Calculated properties

Crystal & Case & Functional & Remark & Quadrupole coupling C_Q of ¹⁷O [MHz] \\
\hline
InGaZnO4 in the amorphous phase & O atom (bonded to 2 In and 2 Ga; 3.41 Å from the defect) at an O vacancy (charge +2; the missing O was bonded to 2 In and 1 Zn; nearest metals Zn at 2.1 Å, In at 2.2 Å, In at 2.4 Å, Ga at 3.1 Å and Ga at 3.4 Å) & LAK on r2SCAN geometries & such values missed their lab check; a learned potential made the glass; the sign means little, as η is near 1 & 2.67 \\